{"compound": "bare, unpassivated (110) NiAl", "system": "N atom (bonded to 2 C and Hf, and to Al of the surface) of intact adsorbed HfCp(NMe2)3, adsorbate coverage of 1.08 per nm²", "method": "RPBE ΔSCF on r2SCAN+rVV10 geometries", "remark": "not checked against measurements; the hole is probably overscreened in this small cell", "core-level N 1s binding-energy shift (relative to N bonded to 2 C and Hf in gaseous HfCp(NMe2)3, a mean over 3 such atoms, after adding the adsorbate-free surface's work function) [eV]": 0.63}
{"compound": "ZrO2(-111) (monoclinic, hydroxylated, bridging OH at 4.5 nm⁻²)", "system": "N atom (in C7H10NZr; bonded to 2 C and Zr, and to Zr of the surface) of the adsorbed product of the step O-Zr(C5H5)(NMe2)2* → O-Zr(C5H5)(NMeCH2)* + HNMe2 (earlier: ZrCp(NMe2)3 binds at O-H and loses NMe2 as HNMe2), adsorbate coverage of 0.75 per nm²", "method": "r2SCAN ΔSCF on r2SCAN+rVV10 geometries", "remark": "not checked against measurements; the product may have lower forms", "shift in N 1s binding energy from N bonded to 2 C and Zr in gas-phase ZrCp(NMe2)3 (mean over 3 atoms) [eV]": -0.56, "initial-state part of the N 1s shift (relative to N bonded to 2 C and Zr in gaseous ZrCp(NMe2)3, a mean over 3 such atoms) [eV]": 0.57, "final-state (screening) part of the N 1s shift (relative to N bonded to 2 C and Zr in gaseous ZrCp(NMe2)3, a mean over 3 such atoms) [eV]": -1.13}
{"compound": "H/Ge(100)-(2×1) (1 ML, one H per dimer atom)", "system": "N atom (in C8H24N4Ta; bonded to 2 C and Ta; N-C 1.45 Å, N-Ta 1.95 Å) of the adsorbed product of the step Ge-H* + Ta(NMe2)5 → Ge-Ta(NMe2)4* + HNMe2, adsorbate coverage of 0.78 per nm²", "method": "PBEsol ΔSCF on r2SCAN+rVV10 geometries", "remark": "not checked against measurements; the product may have lower forms; less sure, as electrons probably drifted into a level that the hole pulls down", "ΔBE(N 1s) referenced to N with 2 C neighbors and one Ta neighbor in gaseous Ta(NMe2)5, 5-atom average [eV]": 0.72}
{"compound": "adsorbate-free Al(111)", "system": "N atom (bonded to 2 C and Hf; one of 2 alike) of intact adsorbed Hf(NEtMe)4, adsorbate coverage of 0.69 per nm²", "method": "RPBE ΔSCF on r2SCAN+rVV10 geometries", "remark": "not checked against measurements; the hole is probably overscreened in this small cell", "core-level N 1s binding-energy shift (relative to N bonded to 2 C and Hf in gaseous Hf(NEtMe)4, after adding the adsorbate-free surface's work function) [eV]": -0.14}
{"compound": "beta-Si3N4", "space_group": "P63/m", "system": "Hf–O defect pair (HfSi–ON), charge +1, on the N site with 3 Si at 1.73 Å, atom: N with 2 Si at 1.70 to 1.71 Å and 1 Hf at 1.97 Å, 2.0 Å from the defect", "method": "r2SCAN ΔSCF", "remark": "such values missed their lab check", "N 1s core-level shift relative to the same site in the perfect crystal [eV]": -0.22, "N 1s core-level shift with respect to the site-averaged pristine bulk value [eV]": -0.12, "N 1s initial-state CLS vs. the equivalent site in defect-free bulk [eV]": -0.01, "final-state relaxation contribution to the N 1s BE shift from the perfect-lattice value at the same site [eV]": -0.21}
{"compound": "bare, unpassivated (110) GaAs", "system": "N atom (bonded to 2 C and Si, and to Ga of the surface) of intact adsorbed SiH(NMe2)3, adsorbate coverage of 0.74 per nm²", "method": "r2SCAN ΔSCF on r2SCAN+rVV10 geometries", "remark": "not checked against measurements", "N 1s core-electron binding energy shift (ΔCEBE) from N attached to 2 C and one Si in gaseous (Me2N)3SiH [eV]": 0.59, "N 1s BE shift (initial-state only, vs. N bound to 2 C and Si in (Me2N)3SiH gas) [eV]": 2.64, "final-state effect in the N 1s core-level binding energy shift with respect to N coordinated to 2 C and Si in gas-phase 3DMAS [eV]": -2.05}
{"compound": "Al0.25Ga0.75N capped with Si3N4 on its polar surfaces", "system": "N atom (bonded to 1 N at 1.64 Å, 2 Si at 1.77 to 1.82 Å and 1 Ga at 2.06 Å; 2.7 Å from the defect's centre; 1.4 Å into the amorphous Si3N4 from the interface at the metal face (0001) of Al0.25Ga0.75N) at an N dangling bond (backed by two Si and one Ga) (charge +1; 1.3 Å into the amorphous Si3N4 from the interface at the metal face (0001) of Al0.25Ga0.75N) in a stack", "method": "r2SCAN ΔSCF on HSE06 geometries", "remark": "atoms' shifts narrowly missed their lab check; one small model of the interface; includes a wider rearrangement of the stack; includes this model's interface dipole", "N 1s XPS chemical shift relative to the average binding energy inside defect-free Al0.25Ga0.75N [eV]": 1.97}
{"compound": "wurtzite GaN", "system": "Sc–N defect pair (Sc_Ga–N_i), charge -1, atom: N with 1 N at 1.45 Å, 2 Ga at 1.80 to 2.17 Å and 1 Sc at 1.99 Å, part of the defect", "method": "PBEsol ΔSCF on r2SCAN geometries", "remark": "such values missed their lab check", "N 1s XPS chemical shift relative to the defect-free host [eV]": -0.96}
{"compound": "Ru(0001), with a full layer of H in fcc hollows", "system": "N atom (in C12H31MoN4, which has no bond to the surface; bonded to H, 2 C and Mo) of reacted Mo(NtBu)2(NMe2)2 (turned into C12H31MoN4 (with H from the slab, with no bond to the surface)), coverage 0.63 per nm²", "method": "PBEsol ΔSCF on r2SCAN+rVV10 geometries", "remark": "not checked against measurements; other products may be lower; a charge-transfer final state, so the main line may lie higher", "core-level N 1s binding-energy shift (relative to N bonded to 2 C and Mo in gaseous Mo(NtBu)2(NMe2)2, after adding the adsorbate-free surface's work function) [eV]": 2.53}
{"compound": "orthorhombic Hf0.5Zr0.5O2 between TiN(111) electrodes with 5.6 more O per nm²", "system": "N atom (bonded to 6 Ti at 2.06 to 2.16 Å; 3.0 Å from the defect's centre; 1.1 Å into the electrode from the electrode's outer plane that the polarization points towards) at Cl on O's site (1.5 Å into the orthorhombic Hf0.5Zr0.5O2 from the electrode's outer plane that the polarization points towards) in a stack", "method": "LAK ΔSCF on r2SCAN geometries", "remark": "atoms' shifts narrowly missed their lab check; one small model of the interface; the oxide has a head-to-head domain wall", "EB(N 1s, with defect) − EB(N 1s, same atom without defect) [eV]": -0.10}
{"compound": "Ir(111) slab with a p(2×2) array of O adatoms in threefold fcc positions (¼ monolayer)", "system": "N atom (bonded to 2 C and Al; one of 3 alike) of intact adsorbed Al(NMe2)3, adsorbate coverage of 0.98 per nm²", "method": "PBEsol ΔSCF on r2SCAN+rVV10 geometries", "remark": "not checked against measurements", "core-level N 1s binding-energy shift (relative to N bonded to 2 C and Al in gaseous Al(NMe2)3, after adding the adsorbate-free surface's work function) [eV]": 0.03}
{"compound": "HfO2(001) (monoclinic, hydroxylated, bridging OH at 7.6 nm⁻²)", "system": "N atom (in C8H25N4Sn; bonded to 2 C and Sn, and to Hf of the surface) of reacted Sn(NMe2)4 (turned into C8H25N4Sn (with H from the slab, on Hf and O)), adsorbate coverage of 0.95 per nm²", "method": "r2SCAN ΔSCF on r2SCAN+rVV10 geometries", "remark": "not checked against measurements; other products may be lower", "XPS chemical shift of N 1s relative to nitrogen bonded to 2 C and Sn in gaseous tetrakis(dimethylamino)tin [eV]": -0.10, "N 1s core-level shift in the initial-state approximation, referenced to N bonded to 2 C and Sn in gaseous tetrakis(dimethylamino)tin [eV]": 1.09, "ΔBE_FS(N 1s) vs. N bonded to 2 C and Sn in gas-phase Sn(N(CH3)2)4 [eV]": -1.19}
{"compound": "bare, unpassivated (0001) surface of the α polymorph of Al2O3", "system": "N atom (bonded to 2 C and Si, and to Al of the surface; one of 2 alike) of intact adsorbed SiH2(NMe2)2, adsorbate coverage of 0.73 per nm²", "method": "PBEsol ΔSCF on r2SCAN+rVV10 geometries", "remark": "not checked against measurements; partly dissociated, with a bond stretched by over 18%; a bond of the surface opens", "core-level N 1s binding-energy shift (relative to N bonded to 2 C and Si in gaseous SiH2(NMe2)2) [eV]": -0.24}
{"compound": "h-BN", "system": "B–H defect pair (B_N–H_i), at the measured lattice, charge -1, atom: N with 3 B at 1.42 to 1.46 Å, 2.6 Å from the defect", "method": "r2SCAN ΔSCF", "remark": "such values missed their lab check", "N 1s XPS chemical shift relative to the defect-free host [eV]": -1.37, "initial-state term of ΔEB(N 1s) (defective minus perfect crystal) [eV]": -1.30, "screening contribution to the N 1s binding-energy shift with respect to the pristine crystal [eV]": -0.07}
{"compound": "SiO2 on Si3N4", "system": "N atom (bonded to 1 N at 1.43 Å and 2 Si at 1.72 to 1.74 Å; 3.5 Å from the defect's centre; 3.0 Å into the amorphous Si3N4 from the interface) at interstitial O (charge 0; 0.5 Å into the amorphous Si3N4 from the interface) in a stack", "method": "r2SCAN ΔSCF on HSE06 geometries", "remark": "atoms' shifts narrowly missed their lab check; one small model of the interface", "EB(N 1s, with defect) − EB(N 1s, same atom without defect) [eV]": 1.12}
{"compound": "SiO2 on the polar faces of Al0.25Ga0.75N", "system": "N atom (bonded to 1 Si at 1.80 Å and 3 Ga at 2.00 to 2.02 Å; 3.3 Å from the defect's centre; 0.5 Å into the Al0.25Ga0.75N from the interface at the N face (000-1) of Al0.25Ga0.75N) at an N dangling bond (backed by two Al and one Ga) with O in place of the N (charge 0; 1.0 Å into the Al0.25Ga0.75N from the interface at the N face (000-1) of Al0.25Ga0.75N) in a stack", "method": "PBEsol ΔSCF on HSE06 geometries", "remark": "atoms' shifts narrowly missed their lab check; one small model of the interface", "EB(N 1s, with defect) − EB(N 1s, same atom without defect) [eV]": 0.12, "N 1s chemical shift due to initial-state effects, relative to the same atom in the defect-free system [eV]": 0.14, "contribution of final-state screening to the nitrogen 1s XPS shift compared with the same atom without the defect [eV]": -0.02}
{"compound": "amorphous SiO2 with 4.1 OH per nm²", "system": "N atom (in C2H8NSi; bonded to H, C and Si; accepting an H bond from O) of the adsorbed product of the step O-SiH2(NEt2)* → O-SiH2(NHEt)* + CH2=CH2 (earlier: SiH2(NEt2)2 binds at O-H and loses NEt2 as HNEt2), coverage 0.69 per nm²", "method": "PBEsol ΔSCF on r2SCAN+rVV10 geometries", "remark": "not checked against measurements; one small patch, and a learned potential made the glass; the surface is metastable, as it has a lower form; the product may have lower forms", "N 1s binding energy shift with respect to N bonded to 2 C and Si in vapour-phase SiH2(NEt2)2 [eV]": 0.84}
{"compound": "bare CoSi2(111), ending in a Si-Co-Si trilayer", "system": "N atom (bonded to 2 N, and to Co of the surface) of intact adsorbed benzotriazole, coverage 0.91 per nm²", "method": "PBEsol ΔSCF on r2SCAN+rVV10 geometries", "remark": "not checked against measurements", "core-level N 1s binding-energy shift (relative to N bonded to 2 N in gaseous benzotriazole, after adding the adsorbate-free surface's work function) [eV]": -0.31}
{"compound": "pseudomorphic Al0.25Ga0.75N on GaN(0001)", "system": "N atom (bonded to 4 Ga at 1.86 to 2.01 Å; 3.2 Å from the defect's centre; 6.1 Å into the GaN from the interface at the N face (000-1) of GaN) at an N vacancy (charge +3; 6.2 Å into the GaN from the interface at the N face (000-1) of GaN) in a stack", "method": "PBEsol ΔSCF on HSE06 geometries", "remark": "atoms' shifts narrowly missed their lab check; one small model of the interface; the alloy is an ordered stand-in", "N 1s XPS chemical shift relative to the average binding energy inside defect-free GaN [eV]": 1.13, "ΔE_init(N 1s) relative to the mean binding energy inside defect-free GaN [eV]": 1.27, "final-state shift ΔE_fin(N 1s) relative to the defect-free GaN interior mean [eV]": -0.14}
{"compound": "adsorbate-free Cu(110)", "system": "N atom (in C2H6N; bonded to 2 C, and to 2 Cu of the surface) of the adsorbed product of the step SiMe3(NMe2) → SiMe3* + NMe2*, adsorbate coverage of 0.93 per nm²", "method": "RPBE ΔSCF on r2SCAN+rVV10 geometries", "remark": "not checked against measurements; the product may have lower forms", "core-level N 1s binding-energy shift (relative to N bonded to 2 C and Si in gaseous SiMe3(NMe2), after adding the adsorbate-free surface's work function) [eV]": -1.67}
{"compound": "H/Si(100)-(2×1) (1 ML, one H per dimer atom)", "system": "N atom (in C6H18N3V; bonded to 2 C and V; one of 3 alike) of the adsorbed product of the step Si-H* + V(NMe2)4 → Si-V(NMe2)3* + HNMe2, adsorbate coverage of 0.85 per nm²", "method": "r2SCAN ΔSCF on r2SCAN+rVV10 geometries", "remark": "not checked against measurements; the product may have lower forms", "N 1s binding energy shift relative to N bonded to 3 H in gas-phase NH3 [eV]": -2.87, "N 1s initial-state shift vs. N bound to 3 H in NH3(g) [eV]": 0.97, "core-hole screening part of the N 1s CLS relative to N coordinated to 3 H in an isolated NH3 molecule [eV]": -3.84}
{"compound": "hexagonal La2O3", "space_group": "P-3m1", "system": "Al on La's site next to N on O's site, charge -1, on the O site with 4 La at 2.37 to 2.45 Å, atom: N with 1 Al at 1.86 Å and 3 La at 2.42 to 2.51 Å, part of the defect", "method": "PBEsol ΔSCF on r2SCAN geometries", "remark": "such values missed their lab check", "N 1s XPS chemical shift vs. N on the O site (q = -1) [eV]": 0.17}
{"compound": "wurtzite AlN", "space_group": "P63mc", "system": "Be–Zr defect pair (BeAl–ZrAl), charge 0, atom: N with 1 Be at 1.84 Å, 2 Al at 1.87 Å and 1 Zr at 2.01 Å, 1.8 Å from the defect", "method": "PBEsol ΔSCF on r2SCAN geometries", "remark": "such values missed their lab check", "N 1s XPS chemical shift relative to the defect-free host [eV]": -0.36}
{"compound": "TaN(100) (cubic, clean, distorted)", "system": "N atom (bonded to 2 C and Hf, and to Ta of the surface; N-C 1.47 to 1.48 Å, N-Hf 2.13 Å, N-surface Ta 2.37 Å) of intact adsorbed Hf(NEtMe)4, adsorbate coverage of 0.65 per nm²", "method": "r2SCAN ΔSCF on r2SCAN+rVV10 geometries", "remark": "not checked against measurements; the thin slab distorts; the surface is metastable, as it has a lower form; the slab is probably too thin, so it may be 0.4 eV off; the hole is probably overscreened in this small cell", "core-level N 1s binding-energy shift (relative to N bonded to 2 C and Hf in gaseous Hf(NEtMe)4, after adding the adsorbate-free surface's work function) [eV]": 0.30, "final-state (screening) part of the N 1s shift (relative to N bonded to 2 C and Hf in gaseous Hf(NEtMe)4, after adding the adsorbate-free surface's work function) [eV]": -1.89}
{"compound": "monoclinic HfO2(010) slab contacted on both sides by TiN(001), with a surplus of 7.5 O atoms nm⁻²", "system": "N atom (bonded to 5 Ti at 2.01 to 2.20 Å; 2.9 Å from the defect's centre; 2.5 Å into the electrode from the electrode's outer plane) at interstitial O (2.4 Å into the electrode from the electrode's outer plane) in a stack", "method": "r2SCAN ΔSCF", "remark": "atoms' shifts narrowly missed their lab check; one small model of the interface; includes a wider rearrangement of the stack", "EB(N 1s, with defect) − EB(N 1s, same atom without defect) [eV]": -0.19}
{"compound": "bare Pt(111)", "system": "N atom (in C6H18N3Si; bonded to 2 C and Si, and to Pt of the surface; one of 2 alike) of reacted SiH(NMe2)3 (split into C6H18N3Si (on Pt) and H (on Pt)), coverage 0.94 per nm²", "method": "r2SCAN ΔSCF on r2SCAN+rVV10 geometries", "remark": "not checked against measurements; other products may be lower", "chemical shift ΔEb of the N 1s core level, vacuum-referenced by adding the adsorbate-free surface's work function, relative to N bound to 2 C and Si in an isolated HSi(NMe2)3 molecule [eV]": 1.00, "initial-state part of the N 1s shift (relative to N bonded to 2 C and Si in gaseous SiH(NMe2)3, after adding the adsorbate-free surface's work function) [eV]": 3.99, "final-state (screening) part of the N 1s shift (relative to N bonded to 2 C and Si in gaseous SiH(NMe2)3, after adding the adsorbate-free surface's work function) [eV]": -2.99}
{"compound": "bare a-InGaZnO4", "system": "N atom (bonded to 2 C and Ta, and to Ga of the surface) of intact adsorbed Ta(NMe2)5, adsorbate coverage of 0.86 per nm²", "method": "HSE06 ΔSCF on r2SCAN+rVV10 geometries", "remark": "not checked against measurements; one small patch, and a learned potential made the glass; partly dissociated, with a bond stretched by over 18%; at best metastable, as a reacted form is lower; a bond of the surface opens", "ΔBE(N 1s) referenced to N with 2 C neighbors and one Ta neighbor in gaseous Ta(NMe2)5, 5-atom average [eV]": 1.38}
{"compound": "GaN capped with Si3N4 on its polar surfaces", "system": "N atom (bonded to 3 Ga at 1.81 to 1.88 Å; 3.0 Å from the defect's centre; 1.0 Å into the GaN from the interface at the N face (000-1) of GaN) at an N vacancy (charge +1; 3.3 Å into the GaN from the interface at the N face (000-1) of GaN) in a stack", "method": "r2SCAN ΔSCF on HSE06 geometries", "remark": "atoms' shifts narrowly missed their lab check; one small model of the interface", "N 1s XPS chemical shift relative to the average binding energy inside defect-free GaN [eV]": -0.12}
{"compound": "GaN(0001) with an overlayer of HfO2", "system": "N atom (bonded to 1 O at 1.48 Å and 3 Ga at 1.95 to 1.99 Å; 0.0 Å from the defect's centre; 0.9 Å into the GaN from the interface at the N face (000-1) of GaN) at an N dangling bond (backed by three Ga) (charge +1; 0.9 Å into the GaN from the interface at the N face (000-1) of GaN) in a stack", "method": "HSE06 ΔSCF", "remark": "atoms' shifts narrowly missed their lab check; one small model of the interface; the defect has rebonded away from its first site", "N 1s XPS chemical shift relative to the average binding energy inside defect-free GaN [eV]": 1.70}
{"compound": "clean anatase TiO2(101) surface", "system": "N atom (bonded to N and O) of intact adsorbed N2O, adsorbate coverage of 0.86 per nm²", "method": "HSE06 ΔSCF on r2SCAN+rVV10 geometries", "remark": "not checked against measurements; less sure, as electrons probably drifted into a level that the hole pulls down", "core-level N 1s binding-energy shift (relative to N bonded to N and O in gaseous N2O) [eV]": -1.08}
{"compound": "adsorbate-free Pd(111)", "system": "N atom (in C2H6N; bonded to 2 C, and to 2 Pd of the surface) of the adsorbed product of the step Ti(NMe2)4 → Ti(NMe2)3* + NMe2*, adsorbate coverage of 0.95 per nm²", "method": "r2SCAN ΔSCF on r2SCAN+rVV10 geometries", "remark": "not checked against measurements; the product may have lower forms", "N 1s binding energy shift with respect to N bound to 2 C and one Ti in gas-phase TDMAT (work function of the adsorbate-free surface added) [eV]": 0.30, "initial-state part of the N 1s shift (relative to N bonded to 2 C and Ti in gaseous Ti(NMe2)4, after adding the adsorbate-free surface's work function) [eV]": 3.40, "final-state (screening) part of the N 1s shift (relative to N bonded to 2 C and Ti in gaseous Ti(NMe2)4, after adding the adsorbate-free surface's work function) [eV]": -3.10}
{"compound": "SiO2 on the polar faces of GaN", "system": "N atom (bonded to 4 Ga at 1.86 to 1.95 Å; 1.9 Å from the defect's centre; 1.6 Å into the GaN from the interface at the Ga face (0001) of GaN) at a Ga dangling bond (backed by three N) (charge +1; 1.1 Å into the GaN from the interface at the Ga face (0001) of GaN) in a stack", "method": "HSE06 ΔSCF", "remark": "atoms' shifts narrowly missed their lab check; one small model of the interface", "N 1s XPS chemical shift relative to the average binding energy inside defect-free GaN [eV]": 0.51}